Simulation summary

| crystal | symmetry | system | functional | remark | binding energy (positive if they attract) [eV] |
|---|---|---|---|---|---|
| copper | Fm-3m | pair of substitutional Cl and S atoms on the Cu sublattice, 108-site cell, d_pair = 3.39 Å, site-to-site distance 3.57 Å, 4 host neighbors in common | PBEsol on rescaled r²SCAN geometries | the same calculation in r2SCAN missed its lab check on indium's pairs in Cu and Ag; the interaction reaches far, so further shells and periodic images may matter | 0.182 |